Simulation summary

At the HISS+SOC level, the (100) surface of CsAc2F7 in Cmmm (3.9 Å film) shows an electron affinity χ of 2.0 eV.

At the BEEF-vdW level, the (11-20) surface of Ba2AuN in R3m (4.0 Å film) shows an electron affinity χ of 2.2 eV.

According to DFT-PBEsol, a thin film exposing the (100) face of barium copper sulfur fluoride (thickness ≈ 8 Å, Cl substituted for the outermost F) has an electron affinity χ of 3.0 eV.

At the MS0 level, a thin film exposing the (11-20) face of Rb2YScS4 (thickness ≈ 8 Å, Cs substituted for the outermost Rb) shows an electron affinity χ of 1.7 eV.

At the hybrid DFT (HSE06) level, the (100) surface of Ga2BAs3 in I-4m2, no. 119 (9.4 Å thick layer) shows an electron affinity χ of 4.4 eV.

At the HISS level, the (11-20) surface of GaAl3P3As in P3m1 (5.8 Å film) shows an electron affinity χ of 4.3 eV.

According to hybrid DFT (HSE06), the (100) surface of copper indium telluride in Pmn2_1, no. 31 (11.0 Å thick layer) has an electron affinity χ of 3.9 eV.

At the HSE06@PBE level, the (110) surface of LaSO in Cmce, no. 64 (10.7 Å thick layer) shows an electron affinity χ of 1.3 eV.

According to HSE12+SOC, the (110) surface of Al2AsBi in I-42d (10.6 Å film) has an electron affinity χ of 4.1 eV.

According to DFT (LDA), the (100) surface of Bi2Se2Te in Immm, no. 71 (8.5 Å thick layer) has an electron affinity χ of 4.4 eV.

At the hybrid DFT (HSE06) level, the (100) surface of BeCd2SeTe2 in I-4m2, no. 119 (8.5 Å thick layer) shows an electron affinity χ of 3.5 eV.

According to DFT-PBEsol, the (100) surface of Al3B2As5 in I-4m2 (7.4 Å film) has an electron affinity χ of 4.6 eV.

At the HISS level, a 2D slab of ordered In0.5Ga0.5S0.5Te0.5 in R3m, no. 160 (layer count 3) (remark: doubtful) shows an electron affinity χ of 5.3 eV.

At the DFT-PBEsol level, the neutral point defect V_{Te} (site 5 of 6) in a sheet of Bi5SbSe3Te6 (30-atom simulation cell) (remark: doubtful) shows an electron affinity χ of 4.4 eV.

At the DFT-PBEsol level, the (010) surface of K2PbSn2Se4 in C2/m (8.3 Å film) shows an electron affinity χ of 2.7 eV.

According to hybrid DFT (HSE06), the (100) surface of K3NiO2 in P42/mnm (12.0 Å film) (remark: doubtful) has an electron affinity χ of 1.3 eV.